Computed values

Calculations on NaCaYF6 [P3] with PBEsol (remark: doubtful) yield an orientationally averaged effective hole mass (harmonic average) of 4.328 m₀.
With r2SCAN, we obtain for Co7RuNi2 [P3m1] an enthalpy of formation of 0.06 eV atom⁻¹.
With SevenNet-0 (machine-learned potential), we obtain for Al3Cu4 [I4/mmm] (+0.5% uniaxial strain along [001]) an average volume per atom of 13.1 A^3/atom.
With r2SCAN+D3(BJ), we obtain for C6H6N2O2Te [P-1] (at 1.5 GPa) a unit cell dimension a of 4.790 angstrom, a cell parameter along the b axis of 5.784 angstrom, a cell parameter along the c axis of 12.90 angstrom, a crystallographic density Dx of 2.512 g/cm^3, a mean nearest-neighbour (NN) spacing of 1.183 angstrom and a d_min(C–first shell) of 1.079 angstrom.